Calculated properties

According to r2SCAN+rVV10, rhombohedral Sb3Se2 [R-3m, #166] has a net magnetization of 0.0 μB/atom.